Calculated properties

* Pt3Au/Ir(111) under +1.5% strain at 120 °C: RPBE energies in a Boltzmann average over cells with 0 to 3 CO surface coverage of adsorbed CO 0.25 ML
* Rh6PbSi4 (#187): PBE V/N 14.8 Å^3/atom